Calculations on CdHg2Zn2Se5 (R3m) with PET-OMAD-S (machine-learned potential) yield a formation energy of -0.44 eV/atom.
Calculations on Rb2SrPb2Se4 (C2/m) with DFT-PBEsol yield a formation energy of -1.04 eV/atom.
Calculations on alpha-gallium oxide (R-3c) with r2SCAN+D3(BJ)-ATM yield a formation energy of -2.10 eV/atom. Experimentally, Ga2O3 (C2/m) has a formation enthalpy of -259.9 kcal/mol, or -2.254 eV/atom (298 K).
Calculations on Mg3Pd2In (P4/mmm) with MACE-MPA-0 (machine-learned potential) yield a formation energy of -0.54 eV/atom.
With DFT-HSE06, we obtain for ordered Ga0.25Al0.75As0.5P0.5 (P3m1) a formation energy of -0.62 eV/atom.
Calculations on BaZnGa3 (I-4m2) with r2SCAN-L yield a formation energy of -0.45 eV/atom.
With r2SCAN+D4, we obtain for K2Na2SiCN4 (Cm) (remark: doubtful: it includes the strain energy of another functional's geometry) a formation energy of -0.36 eV/atom.
With DFT-PBEsol, we obtain for CsCl-type AuMg a formation energy of -0.60 eV/atom.
Calculations on WV2C3 (Cm) with BEEF-vdW (remark: doubtful: it includes the strain energy of another functional's geometry) yield a formation energy of -0.12 eV/atom.
With r2SCAN+D3(BJ), we obtain for Ca2VI6 (P-31m) a formation energy of -1.75 eV/atom.
With optB86b-vdW, we obtain for TiIr (Pmma) (remark: doubtful: it includes the strain energy of another functional's geometry) a formation energy of -0.85 eV/atom.
With SevenNet-0+D3(BJ) (machine-learned potential), we obtain for ordered ScAl0.25In0.75O3 (P-1) a formation energy of -2.75 eV/atom.
Calculations on tin dioxide (Pmn21) with DFT-HSE06 (remark: doubtful: it includes the strain energy of another functional's geometry) yield a formation energy of -1.54 eV/atom. Experiment gives SnO2 (cassiterite, P42/mnm) a formation enthalpy of -580.8 kJ/mol (298.15 K).
Calculations on La2PdNiSb2 (P-6m2) with GAM (remark: doubtful: it relaxed to a cell whose proportions differ from the given one's by over 8%) yield a formation energy of -0.71 eV/atom.
With DFT-r2SCAN, we obtain for Sr2AuO2Br (R-3m) a formation energy of -2.27 eV/atom.
Calculations on molybdenum trifluoride (R-3c) with DFT-HSE06 (remark: not the ground state) yield a formation energy of -2.54 eV/atom.